Computed values

substrate-free HfO₂ film with a thickness of 2 cation layers, cut parallel to the (001) plane of the polar Pca21 crystal, polar axis c, in-plane lattice relaxed, with areas as cut, bare, faces named by its polarization as cut by r2SCAN+rVV10 (remark: not checked against measurements; the film left that phase as it relaxed, and what it became depends on the search) -> surface excess energy per unit area relative to the parent crystal, averaged over both sides 1.082 J/m2, relative energy ΔE referenced to monoclinic P21/c bulk 929.1 meV per cation, vacuum level difference between the polar faces (positive minus negative) 0.00 eV
a free-standing (100) film of 3 cation layers cut from polar orthorhombic (Pca21) Hf0.5Zr0.5O2, polar axis c, Hf and Zr in alternate planes, bare, faces named by its polarization as cut by PBEsol on r2SCAN+rVV10 geometries (remark: not checked against measurements; the film left that phase as it relaxed, and what it became depends on the search) -> surface excess energy per unit area relative to the parent crystal, averaged over both sides 1.435 J/m2, relative energy ΔE referenced to monoclinic P21/c bulk 816.4 meV per cation, vacuum level difference between the polar faces (positive minus negative) 0.00 eV
substrate-free ZrO₂ film with a thickness of 4 cation layers, cut parallel to the (001) plane of the polar Pca21 crystal, polar axis c, with 2 H2O taken up on each face per 27 Å² cell, faces named by its polarization as cut by r2SCAN on r2SCAN+rVV10 geometries (remark: not checked against measurements; the film left that phase as it relaxed, and what it became depends on the search) -> slab energy in excess of the bulk crystal and free H₂O at 0 K, divided by the total area of both surfaces -0.205 J/m2, formation energy relative to monoclinic P21/c bulk and gas-phase H₂O at 0 K -35.6 meV per cation